DFT results

Formula	Symmetry	System	Functional	Remark	Theoretical band gap [eV]	lab value
InGaPAs	R3m, no. 160	+1.2% biaxial strain in the (0001) plane	PBEsol	doubtful: so small a gap may close between the k-points	0.03	-
CuCd	Pm-3m	-	PBEsol	-	0.00	-
Mg7V	Fm-3m, no. 225	-	PBEsol	not the ground state	0.00	-
HfSi3O8	C2/m, no. 12	-	PBE0	-	5.99	-
Fe3NiB2	Fmm2, no. 42	+3.6% shear strain between [100] and [010]	PBE	-	0.00	-
GaAl2Sb3	Imm2	-	SCAN	-	1.08	-
MgSn3O4	P4mm	-	LDA	-	1.26	-
AgInS2	I-42d	on the lattice of AgInSe2	HSE06	-	1.25	unstrained AgInS2 (chalcopyrite, I-42d): band gap 1.87 eV (300 K)
SnHf2MoS8	P3m1, no. 156	-	LDA	-	0.00	-
HfZrS2Se2	-	2D form, +2% biaxial strain in its plane	HSE06@PBE	-	1.70	-
PbSnO2	P4/nmm, no. 129	-	PBE+D3(BJ)	-	0.70	-
Fe2PO5	Imma	-	r²SCAN	-	0.00	-
MgCdF4	Cmmm, no. 65	-	PBE	-	4.08	-
SnGeSi2O8	Pm, no. 6	-2% biaxial strain in the (010) plane	HSE06@PBE	-	4.15	-
ScNbSi2	Pmc2_1, no. 26	-1.5% biaxial strain in the (001) plane	LDA	-	0.00	-
ZrSiGe	F222, no. 22	on the lattice of TiSiGe	r²SCAN	-	0.00	-
Mg2Hg3Zn3S8	P3m1	+2% biaxial strain in the (0001) plane, other dimensions held	HSE06@PBE	-	1.25	-
K2PtC2	P-3m1, no. 164	+5.4% shear strain between [11-20] and [1-100]	SCAN	-	0.86	-
Ta2S5	C2/m, no. 12	-	r²SCANh	doubtful: the step to a band edge, which was taken from another method's bands, may not hold here	0.50	-
WZrSe4	P3m1, no. 156	-	HSE06	-	0.00	-
GaAlSb2	R3m, no. 160	-	LDA	doubtful: the gap is so narrow that the bands may be crossed or inverted	0.04	-
zirconium(IV) bromide (ZrBr4)	P2/c, no. 13	-3% biaxial strain in the (001) plane	r²SCAN+D3(BJ)	-	3.09	-
antiperovskite Ca3PbO	Pm-3m	-	HSE06	-	0.39	-
ZnSnO2	P4mm, no. 99	-	LDA	-	1.23	-